Ti3InO (space group Cmcm), neutral Ti vacancy (15-fold site), 30-atom cell, from the pure elements by r²SCAN+D3(BJ)-ATM -> E_f 2.02 eV
LN-type ZnSnO3, Ge_Sn, on 1 of 8 sublattice sites by evGW@r²SCAN -> calculated largest energy gap near the Fermi level 3.608 eV, calculated energy of the lowest unoccupied state relative to the highest occupied state 3.608 eV; vs lab value: undoped ZnSnO3 (R3c): band gap 3.4 eV
InSnSb2 (space group R-3m), Mg_In, on 1 of 7 sublattice sites by WC -> mean density of states in a window of roughly ±0.4 eV centred on EF 0.534 states/eV per atom
Hf3Zr2Se7Te3 (space group P3m1), I_Se (site 6 of 7), on 1 of 21 sublattice sites by rVV10 -> mean density of states in a window of roughly ±0.4 eV centred on EF 0.277 states/eV per atom